r2SCAN+rVV10 run on glassy Se0.33Te0.25Ga0.24Sb0.18 (remark: a learned potential made the glass; its conductivities tend to be high) finished: Cahill-Pohl minimum thermal conductivity at 300 K = 0.30 W/(m K), Cahill-Pohl minimum thermal conductivity at high temperature = 0.30 W/(m K), longitudinal speed of sound = 2.54 km/s, transverse speed of sound = 1.41 km/s
r2SCAN+rVV10 run on glassy Si0.87Ca0.13O1.87 (remark: a learned potential made the glass) finished: density = 2.33 g/cm³
r2SCAN+rVV10 run on glassy Se0.3As0.29Sb0.22Te0.19 (remark: a learned potential made the glass) finished: mean Born charge (As) = 0.63 e, mean Born charge (Sb) = 2.96 e, mean Born charge (Se) = -2.01 e, mean Born charge (Te) = -1.36 e
r2SCAN+rVV10 run on glassy Nb0.19Ti0.12Ta0.06Te0.63O2.12 (remark: a learned potential made the glass) finished: electronic dielectric constant = 4.73, static dielectric constant = 27.6